Computed values

R-3m PdCoO2(01-12) on I41/a CaWO4(112) | r²SCAN+rVV10 | shortest nearest-neighbor distance across the interface 1.85 angstrom | interface dipole potential step ΔV 0.194 eV
film of cubic Ca (111) on zircon-type HfSiO₄ (101), coincidence cell 3 | r²SCAN+rVV10 | shortest nearest-neighbor distance across the interface 2.23 angstrom | interface dipole potential step ΔV 1.17 eV